adsorbate-free Al(111), surface Al atom (bonded to 9 Al, and to Zr of the adsorbate; 0.1 Å above the adsorbate-free surface's top heavy atom; one of 2 alike) beside intact adsorbed Zr(NMe2)4, surface coverage 0.91 nm⁻² by PBEsol ΔSCF on r2SCAN+rVV10 geometries (remark: its lab check passed, but had no case like this) → Al 2p3/2 core-level binding energy (CLBE, Fermi-level reference, aligned to one measured peak) 72.51 eV, ΔE$_{B}$(Al 2p3/2) relative to the substrate line -0.14 eV